First-principles data

| Formula | System | Theory | Remark | Minimum separation d_min between tantalum and nitrogen atoms [angstrom] | Average change in bond vectors far from the dopants [angstrom] |
|---|---|---|---|---|---|
| a free-standing (001) film of 6 cation layers cut from monoclinic (P21/c) ZrO2 | 2×1 cell, bare, doped with 1 Ta for Zr and 1 N for O per 54 Å² cell, dopants in the outermost cation layer | r²SCAN+rVV10 | not checked against measurements | 2.00 | 0.00 |